With r2SCAN meta-GGA, we obtain for Al₅IrSr in P4/mmm a formation energy of -0.43 eV per atom. Calculations on Th(NO₃)₂(OH)₂·2H₂O in C2/c with r2SCAN+SOC yield a r2SCAN gap with the coupling of 4.14 eV. With HSE06 hybrid DFT, we obtain for CaSr₃Ba₂Te₆ in C2/m a calculated least direct gap of 2.47 eV, a calculated band gap with spin-orbit coupling of 2.02 eV and a calculated least direct gap with spin-orbit coupling of 2.19 eV. Calculations on SrPd4B in Pnma with r2SCAN meta-GGA yield a volume of 16.7 Å³ per atom. Calculations on TaV4Mn5 in P4/mmm with r2SCAN meta-GGA yield a net magnetic moment of 0.00 μB per atom. With r2SCAN meta-GGA, we obtain for AuTaTi₂C in P4/mmm a sizes of spin moments (with spin-orbit coupling, Ti) of 0.24 μB and a net spin moment (with spin-orbit coupling) of 0.98 μB per formula unit. With HSE06 hybrid DFT, we obtain for marcasite FeS2 in Pnnm a calculated least direct gap of 2.91 eV and a calculated band gap with spin-orbit coupling of 2.22 eV. Calculations on C₆H₅FN₂O in P2₁/c with r2SCAN+rVV10 yield an electron mass (at 15° from c) of 2.2 m_e, an electron mass (at 15° from the normal to the bc plane) of 7.0 m_e and an electron mass (along b) of 14 m_e.